Ru3WO8 (Immm) was studied in SG4 (remark: doubtful: the cell and its end members may not have kept one structure), where its ΔE_mix vs. P42/mnm RuO₂ and P42/mnm WO₂ equals -54.65 meV per atom. Within SG4, ruthenium tungsten oxide (RuWO₄) (I4₁md) (remark: doubtful: the cell and its end members may not have kept one structure) is found to have a ΔE_mix vs. P42/mnm RuO₂ and P42/mnm WO₂ of -130.1 meV per atom.